fluorinated (-111) surface of monoclinic ZrO2 with 18.0 F atoms per nm², ligand transfer F* + B(CH3)3 → CH3* + BF(CH3)2, which hands CH3 to a top Zr atom (originally bonded to 5 F and 3 O), 1.33 nm² cell by r²SCAN+rVV10 (remark: the starting site has a lower form; the surface is metastable, as it has a lower form) -> transition-state Bader charge of the reacting Zr atom 2.68 e, transition-state Bader charge of the reacting F atom -0.82 e, transition-state Bader charge of the reacting B atom 2.12 e, transition-state Bader charge of the reacting C atom -0.47 e